r²SCAN+rVV10 gives one CH4 molecule in vitreous As$_{2}$Se$_{3}$ (TS geometry at one supercell's bottleneck, centred 1.76 Å from the nearest atom of the empty host, with a closest H–As contact of 2.49 Å) (remark: a learned potential made the glass; one of the path's saddles is unconfirmed, so the barrier may be too low; a lower path may be missing) a net Bader charge on the molecule of -0.02 e, a length of the molecule's longest bond of 1.093 Å, a displacement of the most displaced atom of the amorphous host of 1.54 Å and a deformation energy of the glass of 0.90 eV.